Pb2CdS2Se (Imm2, #44), +1.5% shear strain between [001] and [100] | PBEsol | hole mass (harmonic mean over directions): 0.212 m_e | energy relative to the unstrained cell: 0.622 meV/atom | shear stress: 0.540 GPa
monoclinic MgWO4, -0.5% uniaxial strain along [010] | HSE06 (remark: doubtful: two programs disagree under PBEsol) | hole mass (harmonic mean over directions): 2.316 m_e
monoclinic AgCNS, +4.5% shear strain between [100] and [010] | r2SCAN | hole mass (harmonic mean over directions): 1.380 m_e | energy relative to the unstrained cell: 1.687 meV/atom | shear stress: 0.676 GPa
In7P4As3 (R3m, #160), R3m order with 29% unlike pairs | MS0 | hole mass (harmonic mean over directions): 0.093 m_e
ordered Cd0.8Zn0.2Se0.6S0.2Te0.2 (C2, #5), C2 order with 50% unlike pairs | r2SCAN (remark: doubtful) | hole mass (harmonic mean over directions): 0.281 m_e
ordered Hg0.6Zn0.4S (I-4m2, #119), +0.5% uniaxial strain along [001] | r2SCAN | hole mass (harmonic mean over directions): 0.199 m_e | energy relative to the unstrained cell: 0.058 meV/atom | uniaxial stress, positive in tension: 0.189 GPa
MgLi2SiS4 (I-42m, #121) | N12 | hole mass (harmonic mean over directions): 1.491 m_e | shear modulus (Hill average): 21.40 GPa | Young's modulus (Hill average): 55.94 GPa | elastic constant C11: 72.61 GPa | elastic constant C12: 46.32 GPa
SrHfPb2O6 (P4mm, #99) | r2SCAN (remark: doubtful) | hole mass (harmonic mean over directions): 1.426 m_e